Calculated properties

Formula  Space group  Case  Method  QTAIM charge of the Re atom with the defect in the -3 charge state [e]
monoclinic O2Zr  P2_1/c  Re at the Zr position  r2SCAN  1.13